DFT results

[r2SCAN] Mg5Rh2Au in Pbam: density of states at the Fermi energy = 0.46 per eV per atom
[r2SCAN] RhPt6Cu in C2/m: density of states at the Fermi energy = 1.31 per eV per atom
[r2SCAN] V4CrSi3 in I4/mcm: density of states at the Fermi energy = 0.63 per eV per atom
[r2SCAN] Heusler LaAu2In in Fm-3m: density of states at the Fermi energy = 0.44 per eV per atom
[r2SCAN] Sc2Ga5Al in Pbam: density of states at the Fermi energy = 0.40 per eV per atom
[r2SCAN] MgIrPdGa in F-43m: density of states at the Fermi energy = 0.36 per eV per atom
[r2SCAN] NiPd2Se4 in C2/m: density of states at the Fermi energy = 0.49 per eV per atom
[r2SCAN] Ti2Ta2Mo3 in C2/m: density of states at the Fermi energy = 1.05 per eV per atom
[r2SCAN+rVV10] La4AuBr5 in C2/m: density of states at the Fermi energy = 0.45 per eV per atom
[r2SCAN] Mo2MnFe3 in P63/mmc: density of states at the Fermi energy = 0.81 per eV per atom
[r2SCAN] Sr3LaAl8 in R3m: density of states at the Fermi energy = 0.40 per eV per atom
[r2SCAN] Hf3Ti2As3 in P63/mcm: density of states at the Fermi energy = 0.83 per eV per atom